Simulation summary

Crystal  Space group  System  Theory  Result
Pd$_{5}$La  No. 191  spin-orbit: if heavy  DFT-r2SCAN  phonon-limited resistivity at 300 K along the best direction in r2SCAN, with any correction for spin-orbit coupling 41.56 μΩ cm; ratio of the highest to the lowest resistivity by direction in r2SCAN, with any correction for spin-orbit coupling 1.24; phonon-limited resistivity at 77 K by Ziman's formula in r2SCAN, with any correction for spin-orbit coupling 10.45 μΩ cm; rise of the phonon-limited resistivity with temperature at 300 K in r2SCAN, with any correction for spin-orbit coupling 0.342 % per K; Drude lifetime of the electrons at 300 K in r2SCAN, with any correction for spin-orbit coupling 6.3 fs; plasma energy in r2SCAN, with any correction for spin-orbit coupling 4.02 eV
Ti$_{4}$ScN$_{4}$  No. 87  -  DFT-r2SCAN  phonon-limited resistivity at 300 K along the best direction in r2SCAN, with any correction for spin-orbit coupling 16.48 μΩ cm
GaSc$_{2}$Ge  No. 38  -  DFT-r2SCAN  phonon-limited resistivity at 300 K along the best direction in r2SCAN, with any correction for spin-orbit coupling 15.20 μΩ cm
Cu$_{2}$SrAs$_{2}$  No. 12  -  DFT-r2SCAN  phonon-limited resistivity at 300 K along the best direction in r2SCAN, with any correction for spin-orbit coupling 29.13 μΩ cm
Nb$_{4}$TiC$_{4}$  No. 12  spin-orbit: if heavy  DFT-r2SCAN  phonon-limited resistivity at 300 K along the best direction in r2SCAN, with any correction for spin-orbit coupling 17.83 μΩ cm; ratio of the highest to the lowest resistivity by direction in r2SCAN, with any correction for spin-orbit coupling 1.79; phonon-limited resistivity at 77 K by Ziman's formula 1.79 μΩ cm; rise of the phonon-limited resistivity with temperature at 300 K in r2SCAN, with any correction for spin-orbit coupling 0.450 % per K; Drude lifetime of the electrons at 300 K in r2SCAN, with any correction for spin-orbit coupling 16.3 fs; plasma energy in r2SCAN, with any correction for spin-orbit coupling 3.71 eV
PdY$_{2}$Ge  No. 38  spin-orbit: if heavy  DFT-r2SCAN  phonon-limited resistivity at 300 K along the best direction in r2SCAN, with any correction for spin-orbit coupling 22.34 μΩ cm; ratio of the highest to the lowest resistivity by direction in r2SCAN, with any correction for spin-orbit coupling 6.12; phonon-limited resistivity at 77 K by Ziman's formula 7.29 μΩ cm; rise of the phonon-limited resistivity with temperature at 300 K in r2SCAN, with any correction for spin-orbit coupling 0.353 % per K; Drude lifetime of the electrons at 300 K in r2SCAN, with any correction for spin-orbit coupling 14.8 fs; plasma energy in r2SCAN, with any correction for spin-orbit coupling 2.83 eV
ZrSc$_{5}$N$_{4}$  No. 12  -  DFT-r2SCAN  phonon-limited resistivity at 300 K along the best direction in r2SCAN, with any correction for spin-orbit coupling 19.58 μΩ cm
Zr$_{3}$YN$_{4}$  No. 65  spin-orbit: if heavy  DFT-r2SCAN  phonon-limited resistivity at 300 K along the best direction in r2SCAN, with any correction for spin-orbit coupling 17.21 μΩ cm; ratio of the highest to the lowest resistivity by direction in r2SCAN, with any correction for spin-orbit coupling 1.05; phonon-limited resistivity at 77 K by Ziman's formula in r2SCAN, with any correction for spin-orbit coupling 1.54 μΩ cm; rise of the phonon-limited resistivity with temperature at 300 K in r2SCAN, with any correction for spin-orbit coupling 0.434 % per K; Drude lifetime of the electrons at 300 K in r2SCAN, with any correction for spin-orbit coupling 6.0 fs; plasma energy in r2SCAN, with any correction for spin-orbit coupling 6.81 eV
C49-TiSi$_{2}$  -  -  DFT-r2SCAN  phonon-limited resistivity at 300 K along the best direction in r2SCAN, with any correction for spin-orbit coupling 13.12 μΩ cm
Sr3Pd4As4  Immm  -  DFT-r2SCAN  phonon-limited resistivity at 300 K along the best direction in r2SCAN, with any correction for spin-orbit coupling 63.03 μΩ cm
ScTi2N3  P-3m1  -  DFT-r2SCAN  phonon-limited resistivity at 300 K along the best direction in r2SCAN, with any correction for spin-orbit coupling 24.11 μΩ cm
MgY$_{2}$S$_{3}$  No. 164  -  DFT-r2SCAN  phonon-limited resistivity at 300 K along the best direction in r2SCAN, with any correction for spin-orbit coupling 37.78 μΩ cm